Calculated properties

Formula	Symmetry	Case	Theory	Remark	Heat of formation [eV per atom]
Cd2Ti4SiC	P2/c, no. 13	2 + 2 superlattice	PET-OMAD-S (machine-learned potential)	doubtful: it relaxed to a cell whose proportions differ from the given one's by over 8%	-0.33
Ir2TeSeF2	P3m1, no. 156	2 + 2 superlattice	rev-vdW-DF2	-	-0.65
NbAlCo4	Pmma, no. 51	2 + 2 superlattice	PBEsol	-	-0.22
zinc metastannate	-	2D form	LDA	-	-1.61
Li4CaPbP2H2	C2/m, no. 12	2 + 2 superlattice	r2SCAN	-	-0.58
K2AlRhSeS3	Cm, no. 8	2 + 2 superlattice	r²SCAN+rVV10	doubtful: it includes the strain energy of another functional's geometry	-1.17
TiNbPd4Al2	P-3m1, no. 164	2 + 2 superlattice	LDA	doubtful: it includes the strain energy of another functional's geometry	-0.60
K4Sn2Ge2As2SbP	Cm	1 + 1 superlattice	LAK	doubtful: it includes the strain energy of another functional's geometry	-0.35
AlCo2	Fd-3m	-	RPA@PBEsol	doubtful: it includes the strain energy of another functional's geometry	-0.08
MnAsTe2	P-3m1, no. 164	3 + 3 superlattice	PET-OMat-S (machine-learned potential)	-	0.02
LuScSe2	P-3m1, no. 164	4 + 4 superlattice	MS-PBEl	doubtful: it includes the strain energy of another functional's geometry	-1.59
Zr2SnPt	C2/m, no. 12	4 + 4 superlattice	MACE-MPA-0 (machine-learned potential)	-	-0.72
CuBSeS	P-4, no. 81	2 + 2 superlattice	HSE06	-	-0.34
Cu3FeS4	P-43m, no. 215	-	HSE06	-	-0.30
ordered CsPbAs0.5P0.5	R3m, no. 160	1 + 1 superlattice	PBEsol	-	-0.30
Mn3Co	P-6m2	-	RPA@r²SCAN	doubtful: it includes the strain energy of another functional's geometry	0.07